DFT results

Tl₅GaF₈ in F4̄3m by r²SCAN -> nearest-neighbour Ga–F distance 1.77 Å, nearest-neighbour Tl–F distance 2.55 Å
LaPd₄Au in F4̄3m by r²SCAN -> dNN(Pd–Pd) 2.67 Å, nearest-neighbour La–Pd distance 3.15 Å, nearest-neighbour Pd–Au distance 3.15 Å